First-principles data

## Fe2CoPd3 in P4/mmm, No. 123
vdW-DF-C09 results
net magnetic moment μ: 1.48 Bohr magnetons per atom